First-principles data

MgYPdAu [F-43m] was studied in r2SCAN, where its formation energy from the elements equals -0.8 eV per atom.
FrRbS4 [C2/m] was studied in SG4, where its formation energy from the elements equals -0.5 eV per atom.
Within RPA@r²SCAN, tetragonal VMo2 [I4/mmm] is found to have a formation energy from the elements of -0.1 eV per atom.
Sb2O2S [P21/m] was studied in r²SCAN+D3(BJ), where its formation energy from the elements equals -1.0 eV per atom.
orthorhombic RbKAuAs [Amm2] was studied in r2SCAN, where its formation energy from the elements equals -0.6 eV per atom.
Within PET-OMAD-S (machine-learned potential), CaYS2 [P63/mmc] is found to have a formation energy from the elements of -2.1 eV per atom.
monoclinic Be2Ge2PBiAs2 [C2] was studied in r2SCAN, where its formation energy from the elements equals -0.1 eV per atom.
monoclinic Sr3CaSb4N4 [Cm] was studied in PET-OMAD-S (machine-learned potential), where its formation energy from the elements equals -0.6 eV per atom.
Within RPA@PBEsol, tetragonal FePdNi [I4mm] (remark: doubtful: it includes the strain energy of another functional's geometry) is found to have a formation energy from the elements of -0.1 eV per atom.
tetragonal Ti4PdAg3 [P4/mmm] was studied in HSE06 (remark: doubtful: it includes the strain energy of another functional's geometry), where its formation energy from the elements equals 0.0 eV per atom.
rhombohedral NaZr2SbTe2 [R-3m] was studied in LDA, where its formation energy from the elements equals -0.9 eV per atom.
Within HSE06, tetragonal Ba2Zn2OSe2F2 [I4/mmm] is found to have a formation energy from the elements of -2.3 eV per atom.
Within PET-OMAD-S (machine-learned potential), tetragonal In2Al2PSb3 [P-4m2] is found to have a formation energy from the elements of -0.1 eV per atom.
Within HSE06, K2AgAuTe2 [P-6m2] is found to have a formation energy from the elements of -0.8 eV per atom.
Within r2SCAN, cubic TaMnIrAl [F-43m] is found to have a formation energy from the elements of -0.6 eV per atom.
orthorhombic Rh2InSn3 [Fmm2] was studied in HSE06, where its formation energy from the elements equals -0.5 eV per atom.
Within LDA, B19 VPt [Pmma] is found to have a formation energy from the elements of -0.6 eV per atom.
tetragonal NaTiSe2 [I-4m2] was studied in LDA, where its formation energy from the elements equals -0.9 eV per atom.
monoclinic TiPt2S2Se4 [Cm] was studied in optB88-vdW, where its formation energy from the elements equals -0.7 eV per atom.
Within HSE06, hexagonal Ir3Ni3Ge2Si [P-62m] (remark: doubtful: it includes the strain energy of another functional's geometry) is found to have a formation energy from the elements of -0.4 eV per atom.
tetragonal PtCd2In [P4/mmm] was studied in HSE06 (remark: doubtful: it includes the strain energy of another functional's geometry), where its formation energy from the elements equals -0.2 eV per atom.
Within r²SCAN+D4, trigonal Ga8P7As [P3m1] is found to have a formation energy from the elements of -0.5 eV per atom.
Within r2SCAN, orthorhombic Pd3Sn [Pmmn] is found to have a formation energy from the elements of -0.5 eV per atom.
Within r2SCAN, tetragonal Zr3HfCu2 [P4/mmm] is found to have a formation energy from the elements of -0.1 eV per atom.